{"formula": "orthorhombic Ni2Si(001)/rhombohedral B6O(01-12) interface", "xc": "r2SCAN+rVV10 with HSE06 band edges", "remark": "this method failed a lab check: a barrier's change between two metals on one substrate", "φBn [eV]": 1.18, "φBp [eV]": 1.62}
{"formula": "Ni(001) on ZnWO4(010) (wolframite structure)", "xc": "r2SCAN+rVV10 with HSE06 band edges", "φBn [eV]": 0.579}
{"formula": "MgGa2O4(001) with a Ru(0001) overlayer", "xc": "r2SCAN+rVV10 with HSE06 band edges", "φBn [eV]": 1.45}
{"formula": "1L WSSe (Se side down)/Pd(100) interface", "xc": "r2SCAN+rVV10 with HSE06 band edges", "remark": "this method failed a lab check: a barrier's change between two contacts, against spectra", "φBn [eV]": 1.25, "φBp [eV]": 0.677}
{"formula": "orthorhombic FeAl3Si2(001)/tetragonal TlInSe2(211) interface", "xc": "r2SCAN+rVV10 with HSE06 band edges", "remark": "this method failed a lab check: a barrier's change between two metals on one substrate", "φBn [eV]": -0.106, "φBp [eV]": 1.05}
{"formula": "hexagonal Ti(10-10)/rhombohedral AgInO2(01-12) interface", "xc": "r2SCAN+rVV10 with HSE06 band edges", "remark": "this method failed a lab check: a barrier's change between two metals on one substrate", "φBn [eV]": -0.415, "φBp [eV]": 2.03}
{"formula": "1L MoSe2/Re(10-10) interface", "xc": "r2SCAN+rVV10 with HSE06 band edges", "remark": "this method failed a lab check: a barrier's change between two contacts, against spectra", "φBn [eV]": 0.727, "φBp [eV]": 1.08}
{"formula": "monolayer MoTe2 on Mg(0001)", "xc": "r2SCAN+rVV10 with HSE06 band edges", "remark": "this method failed a lab check: a barrier's change between two contacts, against spectra", "φBn [eV]": 0.474, "φBp [eV]": 0.902}
{"formula": "monolayer MoTe2 on TaS2", "xc": "r2SCAN+rVV10 with HSE06 band edges", "remark": "this method failed a lab check: a barrier's change between two contacts, against spectra", "φBn [eV]": 1.39, "φBp [eV]": -0.0183}
{"formula": "P42/mnm CrO2(110) on F-43m ZnTe(110)", "xc": "r2SCAN+rVV10 with HSE06 band edges", "remark": "this method failed a lab check: a barrier's change between two metals on one substrate", "φBn [eV]": 2.10, "φBp [eV]": -0.0614}
{"formula": "hexagonal TaSi2(0001)/rhombohedral GaF3(0001) interface", "xc": "r2SCAN+rVV10 with HSE06 band edges", "remark": "this method failed a lab check: a barrier's change between two metals on one substrate", "φBn [eV]": 1.88, "φBp [eV]": 5.88}
{"formula": "cubic Ir(100)/orthorhombic SrHfO3(101) interface", "xc": "r2SCAN+rVV10 with HSE06 band edges", "remark": "this method failed a lab check: a barrier's change between two metals on one substrate", "φBn [eV]": 3.01, "φBp [eV]": 2.73}
{"formula": "Fm-3m Al(100) on P21/c HfO2(111)", "xc": "r2SCAN+rVV10 with HSE06 band edges", "remark": "this method failed a lab check: a barrier's change between two metals on one substrate", "φBn [eV]": 1.15, "φBp [eV]": 4.51, "measured": "Al on HfO2: Schottky barrier for electrons 1.28 eV (film)"}
{"formula": "Fm-3m Al(100) on Pm-3m BaSnO3(100), fit 2", "xc": "r2SCAN+rVV10 with HSE06 band edges", "remark": "this method failed a lab check: a barrier's change between two metals on one substrate", "φBn [eV]": -0.580, "φBp [eV]": 3.16}
{"formula": "hexagonal NiSb(10-10)/rhombohedral Al2O3(01-12) interface, coincidence cell 2", "xc": "r2SCAN+rVV10 with HSE06 band edges", "remark": "this method failed a lab check: a barrier's change between two metals on one substrate", "φBn [eV]": 4.54, "φBp [eV]": 3.66}
{"formula": "trigonal Ta2C(0001)/hexagonal GaN(0001)A interface, coincidence cell 2", "xc": "r2SCAN+rVV10 with HSE06 band edges", "remark": "this method failed a lab check: a barrier's change between two metals on one substrate", "φBn [eV]": 1.02, "φBp [eV]": 2.18}
{"formula": "I-4 Zr3Te(110) on F-43m BeTe(110)", "xc": "r2SCAN+rVV10 with HSE06 band edges", "remark": "this method failed a lab check: a barrier's change between two metals on one substrate", "φBn [eV]": 0.821, "φBp [eV]": 1.56}
{"formula": "Pm-3n W(100) on R-3c InF3(10-14)", "xc": "r2SCAN+rVV10 with HSE06 band edges", "remark": "this method failed a lab check: a barrier's change between two metals on one substrate", "φBn [eV]": 1.23, "φBp [eV]": 5.21}
{"formula": "tetragonal IrO2(100)/monoclinic MgWO4(010) interface", "xc": "r2SCAN+rVV10 with HSE06 band edges", "remark": "this method failed a lab check: a barrier's change between two metals on one substrate", "φBn [eV]": 1.86, "φBp [eV]": 2.96}
{"formula": "amorphous Al0.7B0.3N1 on GaN", "xc": "r2SCAN with hybrid band edges", "remark": "a learned potential made the glass; this method failed a lab check: barrier for electrons", "ΔEc (Al0.7B0.3N1 relative to GaN) [eV]": 1.55}
{"formula": "W(110) (Im-3m)/rhombohedral InGaZnO4(11-20) interface", "xc": "r2SCAN+rVV10 with HSE06 band edges", "remark": "this method failed a lab check: a barrier's change between two metals on one substrate", "φBn [eV]": -0.168, "φBp [eV]": 3.15}
{"formula": "4H-SiC/a-BLaO3 interface", "xc": "r2SCAN with hybrid band edges", "remark": "a learned potential made the glass; this method failed a lab check: barrier for electrons", "ΔEc (BLaO3 relative to 4H-SiC) [eV]": 1.48}
{"formula": "hexagonal Ti2AlC(0001)/hexagonal AlN(10-10) interface, coincidence cell 4", "xc": "r2SCAN+rVV10 with HSE06 band edges", "remark": "this method failed a lab check: a barrier's change between two metals on one substrate", "φBn [eV]": 2.44, "φBp [eV]": 3.20}
{"formula": "NiSi on an InP(110) substrate", "xc": "r2SCAN with HSE06 band edges", "remark": "this method failed a lab check: a barrier's change between two contacts on one III–V crystal; this method failed a lab check: a barrier's change between two nitrides or other such compounds on Si or Ge", "φBn [eV]": 0.239, "φBp [eV]": 1.10}
{"formula": "1L antimonene/IrO2(110) interface", "xc": "r2SCAN+rVV10 with HSE06 band edges", "remark": "the sheet didn't stay whole; this method failed a lab check: a barrier's change between two contacts, against spectra", "φBn [eV]": 0.823, "φBp [eV]": 0.646}
{"formula": "1L SnSe/Sb(01-12) interface", "xc": "r2SCAN+rVV10 with HSE06 band edges", "remark": "this method failed a lab check: a barrier's change between two contacts, against spectra", "φBn [eV]": 0.849, "φBp [eV]": 0.696}
{"formula": "cubic Au(111)/cubic LiH(100) interface", "xc": "r2SCAN+rVV10 with HSE06 band edges", "remark": "this method failed a lab check: a barrier's change between two metals on one substrate", "φBn [eV]": 2.36, "φBp [eV]": 1.60}
{"formula": "tetragonal Pt2Si(112)/cubic BaSnO3(110) interface, coincidence cell 3", "xc": "r2SCAN+rVV10 with HSE06 band edges", "remark": "this method failed a lab check: a barrier's change between two metals on one substrate", "φBn [eV]": -0.0512, "φBp [eV]": 2.64}
{"formula": "Pm-3m VTc(110) on R-3c InF3(10-14)", "xc": "r2SCAN+rVV10 with HSE06 band edges", "remark": "this method failed a lab check: a barrier's change between two metals on one substrate", "φBn [eV]": 1.54, "φBp [eV]": 4.89}
{"formula": "ErSi on a BeTe(001) substrate", "xc": "r2SCAN with HSE06 band edges", "remark": "this method failed a lab check: a barrier's change between two contacts on one III–V crystal; this method failed a lab check: a barrier's change between two nitrides or other such compounds on Si or Ge; 4f levels left out", "φBn [eV]": 1.37, "φBp [eV]": 1.04}
{"formula": "orthorhombic YGe(001)/trigonal MgCl2(0001) interface", "xc": "r2SCAN+rVV10 with HSE06 band edges", "remark": "this method failed a lab check: a barrier's change between two metals on one substrate", "φBn [eV]": 0.669, "φBp [eV]": 6.33}
{"formula": "orthorhombic Cu3Al(100)/cubic AlSb(111)A interface, coincidence cell 2", "xc": "r2SCAN+rVV10 with HSE06 band edges", "remark": "this method failed a lab check: a barrier's change between two metals on one substrate", "φBn [eV]": 0.886, "φBp [eV]": 0.668}